{"compound": "In6Te3Se2S", "space_group": "Cm", "system": "sheet, 2 layers", "method": "PBE+D3(BJ)", "remark": "doubtful", "electron affinity [eV]": 4.47}
{"compound": "GaIn3Se3S", "space_group": "P3m1", "system": "iodine substitutional on selenium (site 2 of 3), 1 in 12", "method": "rev-vdW-DF2", "remark": "doubtful: the moment doesn't fit the electron count, so bands are partly filled on this k-mesh", "total spin magnetic moment of the cell [μB]": 0.556, "maximum atom-resolved spin moment [μB]": 0.043}
{"compound": "BiSr3BaSb", "space_group": "Imm2", "method": "PBEsol", "formation enthalpy [eV atom⁻¹]": -0.81}
{"compound": "GeSi5(010) slab", "space_group": "Imm2", "system": "11.7 Å film, hydrogen-capped", "method": "PBE", "electron affinity [eV]": 3.62}
{"compound": "orthorhombic PbCsBr3(010) slab", "system": "4.5 Å film", "method": "PBEsol", "mean nearest-neighbour (NN) spacing [Å]": 2.914, "height difference between the highest and lowest nuclei in the film [Å]": 5.145, "minimum nearest-neighbour distance [Å]": 2.729}
{"compound": "Cd3Hg3Se5Te", "space_group": "P3m1", "system": "neutral Se interstitial, 36-atom cell, from the pure elements", "method": "PW91", "remark": "doubtful: it includes the strain energy of another functional's geometry", "formation energy [eV]": 1.20}
{"compound": "MnP-type PtGe(001) slab", "space_group": "Pnma", "system": "12.3 Å film", "method": "PBE", "mean nearest-neighbour (NN) spacing [Å]": 2.511, "height difference between the highest and lowest nuclei in the film [Å]": 11.43, "minimum nearest-neighbour distance [Å]": 2.473}
{"compound": "black orthorhombic PbCsI3(010) slab", "system": "9.8 Å film", "method": "HSEsol", "calculated energy gap [eV]": 3.50}
{"compound": "PbTe", "system": "sheet", "method": "PBE0@PBE", "ionisation energy [eV]": 5.03}
{"compound": "CrSiTe3", "space_group": "R-3", "system": "sheet, 3 layers", "method": "LDA (VWN)", "net magnetization [Bohr magnetons per atom]": 0.60}
{"compound": "Zn4Mg3O7", "space_group": "Cm", "method": "SevenNet-l3i5 (machine-learned potential)", "formation enthalpy [eV atom⁻¹]": -1.94}
{"compound": "lautite (CuAsS)", "space_group": "Pnma", "system": "(100) facet, 11.3 Å film", "method": "rSCAN", "remark": "doubtful: it includes the strain energy of another functional's geometry", "surface energy σ [J/m2]": 0.46}